Formula & Symmetry & Case & Method & Remark & Result \\
\hline
Ta3Nb4 & I4/mmm & +1.5% biaxial strain in the (110) plane & HSE06 & - & volume per atom 18.1 Å^3/atom \\
antiperovskite Mn3SnN & Pm-3m & - & HSE06 & doubtful & volume per atom 16.3 Å^3/atom \\
ordered CuIn$_{0.5}$Al$_{0.5}$S$_2$ & I$\bar{4}$2m, tetragonal & ε_[001] = -4.5%, uniaxial & HSE06 & - & calculated lowest direct band-gap energy E$_{dir}$ 1.725 eV; energy relative to the unstrained structure 6.702 meV per atom; uniaxial stress (tension positive) -2.287 GPa \\
ordered Cd$_{0.25}$Zn$_{0.75}$S$_{0.25}$Se$_{0.75}$ & Cm, monoclinic & - & LDA & - & enthalpy of formation -0.60 eV per atom \\
BaCd$_2$O$_2$S$_2$Sr & P3m1, #156 & - & MVS & - & CBM effective mass 0.29 m_e \\
ordered Sn$_{0.3}$Si$_{0.7}$ & R3m, rhombohedral & - & r²SCAN & without LO-TO splitting & highest optical phonon frequency at Γ 482 cm-1 \\
KIF$_2$ & P6$_3$/mmc, hexagonal & under biaxial strain of +3% in the (10$\bar{1}$0) plane, other dimensions fixed & LDA+SOC & - & lowest zone-center optical phonon frequency (negative if imaginary) -30.88 cm-1 \\
WMn$_2$Si & Fm$\bar{3}$m, cubic & - & LDA & - & B$_0$ 315 GPa \\
Zn3Ag & P-6m2 & - & TM & doubtful & D(E) averaged from about 0.2 eV below to about 0.2 eV above E$_F$ 0.214 states/eV per atom; ⟨v$_F$⟩ 11.24 10⁵ m/s \\
Hf$_2$HgI$_2$Br$_2$ & C2/m, monoclinic & - & PET-OMAD-S (machine-learned potential) & without LO-TO splitting & highest optical phonon frequency at Γ 190 cm-1 \\
CdSnSe2 & P4/mmm & on the lattice of PbSnSe2 & r²SCAN & - & calculated energy gap 0.00 eV \\
InB$_3$Sb$_4$ & R3m, rhombohedral & under 10 GPa pressure & SCAN+rVV10 & - & volume per atom 19.1 Å^3/atom \\